First-principles data

Within GGA-PBE, SmV6In2Ga4 [Immm] is found to have a lattice parameter a of 5.417 Å, a cell parameter along the b axis of 8.762 Å and a length of lattice vector c of 9.519 Å.
ZnSnPAs [Pmm2] (+1% uniaxial strain along [010]) was studied in GGA-PBE, where its lattice parameter a equals 4.123 Å, its cell parameter along the b axis equals 4.173 Å, its length of lattice vector c equals 5.773 Å, its mass density equals 4.848 g/cc, its avg. NN distance rNN equals 2.473 Å and its shortest As nearest-neighbour distance equals 2.481 Å.
alpha-molybdenum disilicide was studied in GGA-PBEsol, where its lattice parameter a equals 3.194 Å, its length of lattice vector c equals 7.829 Å, its mass density equals 6.325 g/cc, its avg. NN distance rNN equals 2.590 Å, its shortest Mo nearest-neighbour distance equals 2.602 Å and its distance from molybdenum to the furthest atom in its first coordination sphere equals 2.623 Å. As measured, it has a = 3.205, c = 7.845 Å (C11b) and a density of 6.24 g/cm³ (tetragonal, theoretical density).
trigonal ordered In₀.₅Ga₀.₅S₀.₂₅Se₀.₇₅ [P3m1] (uniaxial strain ε = +0.5% along [11̄00]) was studied in PBE+D3(BJ), where its lattice parameter a equals 3.865 Å, its length of lattice vector c equals 16.15 Å, its mass density equals 5.088 g/cc, its avg. NN distance rNN equals 2.542 Å, its shortest In nearest-neighbour distance equals 2.620 Å and its distance from indium to the furthest atom in its first coordination sphere equals 2.626 Å.